First-principles data

Task: estimate the r2SCAN result for orthorhombic CuBaO2 (Cmcm).
Answer: shear modulus 32.1 GPa, Young's modulus 85.0 GPa, Poisson ratio 0.32, density 5.97 g/cm³, hydrostatic bulk modulus 79.5 GPa and universal anisotropy index 1.4
In the lab, CuBaO2 (Im-3m) shows a bulk modulus of 114 GPa.